First-principles data

clean (100) surface of TiN, Mo(CO)6 adsorbed on a full inhibitor layer of ethanethiol (bound by EtSH → C2H5S* + ½ H2; 5.0 per nm²), less one molecule per cell,, slab cell with a surface area of 1.78 nm² | r²SCAN+rVV10 | minimum interatomic distance between O of the adsorbed molecule and Ti of the substrate surface: 2.30 angstrom | height of the precursor's Mo relative to the undisturbed layer's topmost non-H atom: 0.0 angstrom | Q_Bader(adsorbate): -0.19 e